LaZrTaN3 (space group P21/m) by GGA-PBEsol => density of states within about 0.4 eV of the Fermi level 0.324 states/eV per atom
La3RhPt2Sn3 (space group P-62m) by r²SCAN => volume 23.6 Å³ per atom
CaRuCuSi2 (space group I-4m2), (1 0 0) face, film 11.9 angstroms in thickness by N12 => work function 3.67 eV
Ba2Mg6Ge3 (space group P31m), Si substituting for Ge, 1 in 9 by r2SCAN+SOC (remark: doubtful: it includes the strain energy of another functional's geometry) => substitution energy 0.48 eV
Ba2LaAu (space group P4mm), Cd_Au defect, site fraction 1/8 by r²SCAN => density of states within about 0.4 eV of the Fermi level 1.209 states/eV per atom
Y3Ru2Ni (space group P4/mmm) by HSE => theoretical band gap 0.00 eV
Co (space group Fm-3m), Be_Co defect, site fraction 1/27 by GGA-PBEsol => lattice constant a 3.455 Å, mean distance from the doped site to its 12 nearest neighbours 2.443 Å, change in volume per atom -0.982 %
Cd4Hg2SSe5 (space group R3), F_i× defect, relative to the pure elements, supercell of 24 atoms by BEEF-vdW (remark: doubtful: it includes the strain energy of another functional's geometry) => defect formation energy -1.67 eV
KLaO2 (space group P63/mmc), Ca_K defect, site fraction 1/8 by HSE => theoretical widest gap near the Fermi level 4.903 eV, theoretical gap between filled and empty levels 0.000 eV
NiSeS (space group P213), (001) surface, 11.3 Å film by HISS (remark: doubtful: it includes the strain energy of another functional's geometry) => surface energy -0.60 J/m²
Au10Zn2Bi (space group P-1), Al_Zn defect (site 1 of 2), site fraction 1/4 by HSE => density of states within about 0.4 eV of the Fermi level 0.270 states/eV per atom
Ru2NiB2 (space group P4/mbm), Al_Ni defect, site fraction 1/8 by r²SCAN => density of states within about 0.4 eV of the Fermi level 0.620 states/eV per atom
TiTaCo2Al4 (space group Pmm2), neutral Ta vacancy, 32-atom cell by r²SCAN => mean outward shift of the defect site's first shell of neighbours -0.035 Å, largest shift of a host atom 0.172 Å
InAl4As4Sb (space group R3m), (11-20) surface, 4.1 Å film by GGA-PBEsol => ionization potential 5.45 eV
VMo2 (space group Cmcm), Mo_V× defect, 36-atom simulation cell, Mo-rich chemical potentials by BEEF-vdW (remark: doubtful: it includes the strain energy of another functional's geometry) => defect formation energy -0.02 eV
Nb2Sn3 (space group Cmce) by PET-OMat-S (machine-learned potential) => shear modulus (Hill average) 48.29 GPa, Young's modulus (Hill average) 125.8 GPa, Poisson's ratio (Hill average) 0.303, longitudinal speed of sound in a polycrystal 4.553 km/s, transverse speed of sound in a polycrystal 2.421 km/s, elastic Debye temperature 288.1 K